According to r2SCAN, Cs2Ba(O2)2 in I-42d, No. 122 has an incompressibility of 30 GPa. At the r2SCAN level, RhPd2Zn3Ga3 in P-62m, No. 189 shows a magnitude of e²qQ/h at the Ga site of 29.3 MHz and a maximum gallium nuclear quadrupole resonance (NQR) frequency of 15.0 MHz. According to r²SCAN+rVV10, Rb2Mn3S4 in Ibam, No. 72 has an electron effective mass of 5.20 m_e. At the r2SCAN level, Cs3P6N11 in P4132 shows an electric field gradient Vzz at P of 4.54 ×10²¹ V/m² and an EFG asymmetry parameter η at the P site of 0.74. At the r²SCAN+rVV10 level, KLaSiS4 in P2_1, No. 4 shows a n(K 3p) per atom summed over filled states of 6.0, an occupied K 3p band center relative to the valence band maximum of -12.72 eV, a n(La 5d) per atom summed over filled states of 1.7, a n(La 4f) per atom summed over filled states of 0.2, an occupied La 4f band center relative to the valence band maximum of -1.22 eV and a n(Si 3p) per atom summed over filled states of 2.2. At the r2SCAN level, Mg3AgZn in Cmcm, No. 63 shows an interband ε2 at 3 eV of 4.8 and an interband ε2 at 5 eV of 1.2. According to r2SCAN, Mn5Ni8Sn3 in R-3m, No. 166 has a worst-axis ρ0λ of 14.2 ×10⁻¹⁶ Ω m² and a transport spin polarisation of 75 %. At the r²SCAN+U level, Cs2NpB2O7 in C2/c shows a net magnetization of 0.056 T.